Computed values

Be_i in NaGaO2 (Pbca, No. 61) was studied in r2SCAN, where its effective volume of one added beryllium atom equals 10.6 Å3 and its net cell magnetic moment change ΔM for one added Be atom equals 0.00 μ_B.
Within r2SCAN, Be_i in ThFeAsN (P4/nmm, No. 129) is found to have an effective volume of one added beryllium atom of -3.1 Å3 and a net cell magnetic moment change ΔM for one added Be atom of 0.35 μ_B.
Be_i in MoN2 (P-6m2, No. 187) was studied in r2SCAN, where its effective volume of one added beryllium atom equals 5.5 Å3 and its net cell magnetic moment change ΔM for one added Be atom equals 0.00 μ_B.